Computed values

According to r2SCAN+U, trigonal InLiMo<sub>3</sub>O<sub>8</sub> [P3m1, #156] has a ⁷Li quadrupolar coupling constant of 0.154 MHz.

At the r2SCAN+U level, tetragonal CsLiO [I4/mmm, #139] shows a ⁷Li quadrupolar coupling constant of 0.830 MHz.